DFT-r2SCAN run on TiAu2 in I4/mmm, tantalum on the titanium site, 1 in every 9 substituted finished: a = 3.441 Å, lattice constant c = 8.586 Å, ⟨dNN⟩ (dopant site, 10-fold coordination) = 2.834 Å, ΔV_atom/V_atom = 0.410 %
DFT-PBEsol run on Fe3Ni8 in C2/m finished: electronic density of states near the Fermi level (within about 0.4 eV) = 0.985 states/eV per atom, spin polarization P close to the Fermi level = -47.97 %, Hill shear modulus = 106.3 GPa, isotropic Young's modulus in the Voigt–Reuss–Hill (VRH) scheme = 275.3 GPa, largest atomic spin magnetic moment = 2.784 μB, isotropic Poisson ratio (VRH) = 0.294
WC run on Zr3Al2O in P4_132, chlorine on the oxygen site, 1 in every 4 substituted finished: electronic density of states near the Fermi level (within about 0.4 eV) = 0.478 states/eV per atom
HSEsol+SOC run on PdHg in P213, (001) surface, 5.2 Å film (remark: doubtful) finished: electronic density of states near the Fermi level (within about 0.2 eV) = 0.300 states/eV per atom